First-principles data

clean Cu2O(111) surface, surface Cu atom (bonded to H and O, and to 2 Si of the adsorbate; 0.1 Å below the adsorbate-free surface's top heavy atom) beside reacted Si2H6 (split into SiH3 (on Cu and O) and SiH3 (on Cu)), coverage 0.81 × 10¹⁴ cm⁻² by r2SCAN+rVV10 (remark: another termination may be more stable; the surface is metastable, as it has a lower form; includes a rearrangement of the slab; other products may be lower) -> bond length Cu-H 1.82 Å, bond length Cu-O 1.92 Å, shortest bond length Cu-Si (to the adsorbate) 2.34 Å, longest bond length Cu-Si (to the adsorbate) 2.75 Å